First-principles data

[DFT-r2SCAN] Cs2Li3GaO4 in Ibam, Ni substituting for Li (site 2 of 2), 1 in 12: net spin moment of the cell = 1 μB, largest spin moment on one atom = 0.940 μB
[SCAN+rVV10] NiSeS, N substituting for S in a sheet, 12.5% N (remark: doubtful): work function = 5.17 eV